[DFT (r2SCAN)] Cd impurity at the (112̄1) symmetric tilt boundary with [11̄00] tilt axis in hexagonal close-packed Ti, substituting for Ti 2.4 Å from the boundary plane, one solute atom per 0.74 nm² (remark: this method missed its lab check): segregation energy from a substitutional site in bulk Ti (negative if bound) = 0.00 eV